Formula & Space group & Theory & Result \\
\hline
chromium sesquisulfide (Cr2S3) & P-1 & r²SCAN & 3d-projected electron count per Cr site in the occupied bands 4.7; normalized first moment of the occupied Cr 3d projected density of states about the VBM -2.30 eV; 3p-projected electron count per S site in the occupied bands 4.6; normalized first moment of the occupied S 3p projected density of states about the VBM -3.13 eV \\
Pr2Co15Ga2 & R-3m & r²SCAN & 5d-projected electron count per Pr site in the occupied bands 2.6; occupied Pr 5d band centre relative to EF -2.68 eV; 3d-projected electron count per Co site in the occupied bands 7.8; occupied Co 3d band centre relative to EF -2.61 eV; 4s-projected electron count per Ga site in the occupied bands 1.3; occupied Ga 4s band centre relative to EF -7.46 eV \\
Cs5ClF4 & C2/m & r2SCAN+rVV10 & 5p-projected electron count per Cs site in the occupied bands 5.9; normalized first moment of the occupied Cs 5p projected density of states about the VBM -5.68 eV; 3p-projected electron count per Cl site in the occupied bands 5.8; normalized first moment of the occupied Cl 3p projected density of states about the VBM -0.23 eV; 2p-projected electron count per F site in the occupied bands 5.8; normalized first moment of the occupied F 2p projected density of states about the VBM -0.72 eV \\
Rb3Sb2Br9 & P-3m1 & r2SCAN+rVV10 & 4p-projected electron count per Rb site in the occupied bands 6.0; normalized first moment of the occupied Rb 4p projected density of states about the VBM -10.77 eV; 5s-projected electron count per Sb site in the occupied bands 1.9; normalized first moment of the occupied Sb 5s projected density of states about the VBM -8.02 eV; 5p-projected electron count per Sb site in the occupied bands 2.2; 4p-projected electron count per Br site in the occupied bands 5.5 \\
C18H16Cl4N2O2 & P-1 & r2SCAN+rVV10 & 2p-projected electron count per N site in the occupied bands 3.3; normalized first moment of the occupied N 2p projected density of states about the VBM -4.59 eV; 3p-projected electron count per Cl site in the occupied bands 5.1; normalized first moment of the occupied Cl 3p projected density of states about the VBM -3.52 eV \\
PdPtZnIn & F-43m & r²SCAN & 4d-projected electron count per Pd site in the occupied bands 9.5; occupied Pd 4d band centre relative to EF -3.22 eV; 5d-projected electron count per Pt site in the occupied bands 9.2; occupied Pt 5d band centre relative to EF -3.45 eV; 3d-projected electron count per Zn site in the occupied bands 10; occupied Zn 3d band centre relative to EF -7.59 eV \\
Pd2As2O7 & C2/m & r²SCAN & 2p-projected electron count per O site in the occupied bands 4.9; normalized first moment of the occupied O 2p projected density of states about the VBM -4.21 eV \\
strontium fluorosilicate (SrSiF6) & R-3 & r²SCAN & 3p-projected electron count per Si site in the occupied bands 0.6; normalized first moment of the occupied Si 3p projected density of states about the VBM -3.91 eV; 2p-projected electron count per F site in the occupied bands 5.7; normalized first moment of the occupied F 2p projected density of states about the VBM -1.75 eV \\